Crystal & System & Method & Remark & Result \\
\hline
amorphous SiOCN with 11% H (modelled as Si40O40N18C10H14) & one H2O molecule, at one cell's bottleneck, in a ring of 8 Si, 1 C, 2 N and 5 O atoms, centred 2.09 Å from the nearest atom of the undisturbed glass, closest contact H to O 1.72 Å, at the transition state & r2SCAN+rVV10 & the glass is a bond-switching model; for the intact gas, which may also react with the glass & Bader charge of the molecule -0.03 e; longest bond length in the molecule 0.970 Å; largest displacement of an atom of the glass 0.12 Å; strain energy of the glass 0.08 eV \\
organosilicate glass (SiCOH) with CH2 as a quarter of its bridges (modelled as Si32C16O48H32) & one NO molecule, at one cell's bottleneck, in a ring of 8 Si, 2 C and 6 O atoms, centred 1.35 Å from the nearest atom of the undisturbed glass, closest contact O to H 2.33 Å, at the transition state & r2SCAN+rVV10 & the glass is a bond-switching model; the search can miss sites where the gas takes an electron or reacts & Bader charge of the molecule -0.05 e; share of the free molecule's spin that stays on it 0.97; bond length in the molecule 1.170 Å; largest displacement of an atom of the glass 1.38 Å; strain energy of the glass 0.33 eV \\
amorphous hydrogenated silicon carbonitride (a-SiCN:H) containing 21 at.% hydrogen (Si46N32C26H28 model) & one CO molecule, at one cell's lowest site, centred 2.65 Å from the nearest atom of the undisturbed glass, closest contact C to H 2.53 Å, at rest & r2SCAN+rVV10 & the glass is a bond-switching model; for the intact gas, which may also react with the glass & Bader charge of the molecule -0.01 e; bond length in the molecule 1.136 Å; largest displacement of an atom of the glass 0.10 Å; strain energy of the glass 0.01 eV \\
porous organosilica glass (SiCOH) with Me/Si = 2/3 (simulation cell: Si27C18O45H54) & one HCl molecule, at one cell's bottleneck, centred 2.63 Å from the nearest atom of the undisturbed glass, closest contact H to O 2.56 Å, at the transition state & r2SCAN+rVV10 & the glass is a bond-switching model; a lower path may be missing & Bader charge of the molecule 0.00 e; bond length in the molecule 1.283 Å; largest displacement of an atom of the glass 0.33 Å; strain energy of the glass 0.05 eV \\